Simulation summary

- amorphous InGaZnO4 of low density (5.24 g/cm³), O atom (neighbours Ga at 1.87 Å (which has 4 O), Zn at 2.08 Å (4 O), Zn at 2.13 Å (4 O), In at 2.19 Å (6 O)), defect-free, quenched sample 2, 1 eV broadening, energy scale calibrated to ZnO's measured peak: r2SCAN with a full core hole (remark: not checked against measurements; a learned potential made the glass) σ_peak (O K-edge absorption, 1st of 3 peaks) 1.26 Mb, X-ray absorption cross-section σ at the 2nd of 3 O K-edge peaks 0.96 Mb, σ_abs at the 3rd of 3 O K-edge peaks 0.80 Mb